First-principles data

We ran detailed balance with unit sticking on rev-vdW-DF2 on AlI3 adsorbed on Al/Cu-terminated θ-CuAl2(101) (remark: this method missed its lab check on binding energies) and found that its log10 of the desorption rate constant in s⁻¹ (200 °C) is -3.1, its log10 of the desorption rate constant in s⁻¹ (300 °C) is 0.4 and its log10 of the desorption rate constant in s⁻¹ (400 °C) is 2.7.
We ran r2SCAN on an O atom (bonded to 3 Ga; 2.46 Å from the defect) at an O vacancy holding two H (charge 0; as two H on metals; the missing O was bonded to 3 Ga; nearest metals Ga at 1.7 Å, Ga at 1.9 Å, Ga at 2.3 Å, Ga at 3.3 Å and Ga at 3.4 Å) in amorphous Ga-Zn oxide (Ga:Zn = 5:1) (remark: not checked against measurements; a learned potential made the glass; with the core hole its sign may differ) and found that its initial-state O 1s binding-energy shift (relative to its element's mean in the defect-free film) is 0.39 eV and its initial-state O 1s binding-energy shift (relative to the same atom without the defect) is -0.12 eV.
We ran HSE06 on substitutional nitrogen (N_O) with additional fluorine near the a-HfO2/a-In2O3 heterointerface (0.6 Å into the a-In2O3 from interface 1) (remark: one site in one model; its depth differs with its charge; this method missed its lab check) and found that its isotropic N-14 hyperfine coupling of the atom with the most spin (charge state +1) is 27.4 MHz.
When a shorted capacitor of polar (Pca21) ZrO2 (001) between W(110) electrodes (8 cation planes thick, bcc W strained to fit the film, abrupt single-domain model, polarization counted from cubic fluorite, with 1/2 F added for each outermost cation at its top interface, polarized away from the top interface) is calculated with r2SCAN+rVV10 (remark: not checked against measurements), the out-of-plane polarization in the film's middle as a share of the bulk's is 111 %.
We ran r2SCAN on Ca on Hf's site next to interstitial F in monoclinic HfO2 (P21/c) (net spin 1 μB at charge -2 and 0 μB at charge -3, in a metastable form at charge -3) (remark: one charge is never the lowest (negative U); from an extrapolated curve; such values missed their lab check) and found that its relaxation energy (charge -2, from the geometry of charge -3) is 1.31 eV and its Huang Rhys factor (charge -2, from the geometry of charge -3) is 37.
We ran r2SCAN on an O atom (bonded to 2 In and 1 Ga; 2.74 Å from the defect) at an O vacancy with one H 2.1 Å away (charge -1; as H on metal; the missing O was bonded to 3 In and 1 Zn; the metals nearest to the vacant site are In at 1.6 Å, In at 1.8 Å, Zn at 2.4 Å, In at 2.8 Å and In at 3.5 Å) in non-crystalline In–Ga–Zn oxide with [In]:[Ga]:[Zn] = 10:1:1 (remark: not checked against measurements; a learned potential made the glass; it may ionize in a larger cell; metals trap two of the electrons, and in HSE06 such forms are almost never as stable as charge +1; without the cell's charged background, about 0.2 eV higher per unit of positive charge; with the core hole its sign may differ) and found that its initial-state O 1s binding-energy shift (relative to its element's mean in the defect-free film) is -0.03 eV and its initial-state O 1s binding-energy shift (relative to the same atom without the defect) is 0.10 eV.
When HCOOH* → CHOH* + O* on Rh(111) precovered with 1.3 hfac nm⁻² (1.57 nm² cell, hfac: hexafluoroacetylacetonate) is calculated with RPBE//rev-vdW-DF2 (remark: the barrier may be too high, as the path starts above the reactants' lowest state), the activation barrier from the adsorbed reactant is 1.26 eV and the reverse activation barrier from the separately adsorbed products is 0.70 eV.
When the reaction O-Ta(NMe2)2(OH)2* + H2O → O-Ta(NMe2)(OH)3* + HNMe2 (co-reactant's ligand exchange; following O-H* + Ta(NMe2)5 → O-Ta(NMe2)4* + HNMe2 and then O-Ta(NMe2)4* + H2O → O-Ta(NMe2)3(OH)* + HNMe2 and then O-Ta(NMe2)3(OH)* + H2O → O-Ta(NMe2)2(OH)2* + HNMe2; the grafted Ta is bonded to one O and one OH of the surface) on α-cristobalite SiO2(101) at a hydroxyl coverage of 4.9 nm⁻² (one OH per silanol Si) (A_cell = 1.63 nm²) is calculated with transition-state theory on HSE06-D3(BJ)//r2SCAN+rVV10 with a ωB97M-V cluster correction (remark: r2SCAN+rVV10 missed its lab check on barriers; the products lie above the transition state), the log10 of the rate constant of crossing the barrier in s⁻¹ (from the adsorbed state, 400 °C) is 9.7.
We ran HSE06 ΔSCF on r2SCAN geometries on a Zn atom (neighbours O at 1.87, 1.95 and 2.12 Å; H at 1.71 Å; nearest metal In at 2.88 Å; 1.71 Å from the defect) at an O vacancy holding one H (charge +1; as H on metal; the missing O was bonded to 2 In and 2 Zn; nearest metals Zn at 1.9 Å, In at 2.1 Å, In at 2.2 Å, Zn at 2.3 Å and Zn at 3.0 Å) in amorphous In-Zn-O with In:Zn = 1:1 (remark: not checked against measurements; a learned potential made the glass; without the cell's charged background, about 0.2 eV higher per unit of positive charge) and found that its core-level Zn 2p binding-energy shift (relative to its element's mean in the defect-free film) is 0.39 eV.
We ran rev-vdW-DF2 on an ordered monolayer of the thiol C8H18S (R-SH → RS* + ½ H2, R = octyl) on bare (100)-oriented ZrN surface (Γ = 3.18 molecules nm⁻², 1/cell) (remark: this kind of calculation missed its lab check; such changes were mostly too negative) and found that its change in work function on coating is 0.85 eV.
We ran PBE0-D3(BJ)/SMD//B3LYP-D4 with no outer waters on [NiBr(H2O)5]+ + Br- = [NiBr2(H2O)4] + H2O (aqueous) (remark: the same calculation in ωB97M-V/SMD missed its lab check; the method's mean absolute error on like measurements is 10.0 log units) and found that its log10 of the binding constant at 25 °C is 4.6.
When the point defect Rh_Ga in wurtzite GaN (charge 0, spin 1, about C3v symmetry, nucleus: Rh with 4 N at 1.99 to 2.07 Å, part of the defect and with the most spin) is calculated with r2SCAN on HSE06 geometries, the net spin on the atom (in its Voronoi cell) is 1.239 electrons.
When the point defect N_i in m-ZrO2 (total magnetic moment 1 μB for q = +2 and 0 μB for q = +1) is calculated with DD-r2SCAN (remark: the host also self-traps holes; such values missed their lab check), the vertical emission energy if radiative (hole capture at charge +1) is 0.69 eV and the vertical photoionization energy (hole release from charge +2) is 4.62 eV.
We ran r2SCAN on HSE06 geometries on N on O's site next to interstitial Cu in alpha-Al2O3 (R-3c) (charge +1, spin 1/2, about C1 symmetry, nucleus: Cu with 1 N at 1.90 Å, 5 O at 1.96 to 2.05 Å and 2 Al at 2.22 to 2.25 Å, part of the defect and with the most spin) (remark: transition-metal guests' couplings missed their lab check; the orbital term is left out, and may be large) and found that its axial ⁶³Cu hyperfine coupling b (A∥ = a + 2b) is 234 MHz.
We ran transition-state theory on r2SCAN+rVV10 on a single Mn adatom at a close-packed step of Ag(100) (remark: this method missed its lab check on barriers; the prefactor is assumed, and may be tenfold off) and found that its rate per path of descending the step by exchange (25 °C) is 1.7e+06 s⁻¹, its rate per path of descending the step by exchange (100 °C) is 3.2e+07 s⁻¹, its rate per path of descending the step by exchange (250 °C) is 8.9e+08 s⁻¹ and its rate per path of descending the step by exchange (400 °C) is 5.6e+09 s⁻¹.
We ran ωB97M-V/SMD//B3LYP-D4 on HF2⁻ attack on a MoO2(OH)-OMoO2OH cluster representing MoO3 with Mo–O bond rupture in aqueous medium (6 additional explicit water molecules, 1 M etchant, alternative to the lowest pathway found, incoming group binds to the metal first) (remark: this method missed its lab check; the metal has fewer neighbors than in many solids, so may react far more easily than its film; the metal may hold too few waters; ωB97M-V's barriers on metals are below measured ones; forms with a further bridge, which can be much lower, were left out) and found that its Gibbs energy barrier at 25 °C (largest rise from the reactants or any minimum reached first) is 32.8 kJ/mol.